Computed values

We ran DFT-PBE on L12 Fe3Pd (space group Pm-3m) (no spin) and found that its electronic density of states near the Fermi level (within about 0.4 eV) is 2.001 states/eV per atom.
When SnAlTa6C4 (space group P-6m2) is calculated with DFT-r2SCAN, the electronic density of states near the Fermi level (within about 0.4 eV) is 0.325 states/eV per atom.
We ran DFT-PBE on W2CoFeO8 (space group P2) and found that its electronic density of states near the Fermi level (within about 0.4 eV) is 0.469 states/eV per atom, its spin polarization P close to the Fermi level is -99.50 % and its largest atomic spin magnetic moment is 3.693 μ_B.
We ran DFT-PBEsol on ZrMoN2 (space group Pmma) and found that its electronic density of states near the Fermi level (within about 0.4 eV) is 0.336 states/eV per atom and its relative energy vs. the P-3m1 ordering with 25% heteroatomic pairs is -59.65 meV atom⁻¹.
We ran rVV10 on NaInS (space group Pma2) and found that its electronic density of states near the Fermi level (within about 0.4 eV) is 0.144 states/eV per atom.
When ordered Ge0.5Si4.5C (space group Pm) (+2% uniaxial strain along [100], other dimensions held) is calculated with DFT-PBEsol, the electronic density of states near the Fermi level (within about 0.4 eV) is 0.106 states/eV per atom, the ΔE vs. the undeformed cell is 3.830 meV atom⁻¹ and the uniaxial stress (+ tensile, − compressive) is 3.794 GPa.
When Ti4ZrHfN6 (space group C2/m) (+2.4% uniaxial strain along [001], other dimensions held) is calculated with DFT-PBEsol, the electronic density of states near the Fermi level (within about 0.4 eV) is 0.381 states/eV per atom, the ΔE vs. the undeformed cell is 8.785 meV atom⁻¹ and the uniaxial stress (+ tensile, − compressive) is 11.29 GPa.
When ordered Hf0.25Ti0.75Si (space group P21/m) (-1.5% biaxial strain in the (001) plane) is calculated with DFT-PBE, the electronic density of states near the Fermi level (within about 0.4 eV) is 0.385 states/eV per atom, the ΔE vs. the undeformed cell is 7.669 meV atom⁻¹ and the average in-plane stress (tensile positive) is -4.971 GPa.
We ran AM05 on Al2Ta7TiC6 (space group P3m1) and found that its electronic density of states near the Fermi level (within about 0.4 eV) is 0.253 states/eV per atom.
We ran DFT-PBEsol on Mo2WTaSi8 (space group I-4m2) (+3% biaxial strain in the (001) plane) (remark: doubtful: the average over energy may be far from the value at the Fermi level itself, and can even change the other way) and found that its electronic density of states near the Fermi level (within about 0.4 eV) is 0.259 states/eV per atom.
We ran optB88-vdW on ZrMo2ReS8 (space group P3m1) (+2.4% biaxial strain in the (0001) plane) (remark: doubtful) and found that its electronic density of states near the Fermi level (within about 0.4 eV) is 0.275 states/eV per atom.
When NbTaVC3 (space group P-3m1) (P-3m1 order with 33% unlike pairs) is calculated with WC, the electronic density of states near the Fermi level (within about 0.4 eV) is 0.418 states/eV per atom.
When Co7Hf4Ge6 (space group Im-3m) is calculated with DFT (LDA), the electronic density of states near the Fermi level (within about 0.4 eV) is 0.500 states/eV per atom.
When Cr5Se8 (space group P-3m1) (at 2 GPa) is calculated with DFT-PBE, the electronic density of states near the Fermi level (within about 0.4 eV) is 0.452 states/eV per atom, the spin polarization P close to the Fermi level is 67.54 % and the largest atomic spin magnetic moment is 2.705 μ_B.
We ran optB88-vdW on Ta3CN2 (space group C2/m) (-0.5% uniaxial strain along [100]) and found that its electronic density of states near the Fermi level (within about 0.4 eV) is 0.361 states/eV per atom.
We ran rev-vdW-DF2 on ordered TiS1.25Se0.75 (space group P3m1) (P3m1 order with 25% unlike pairs) and found that its electronic density of states near the Fermi level (within about 0.4 eV) is 0.438 states/eV per atom.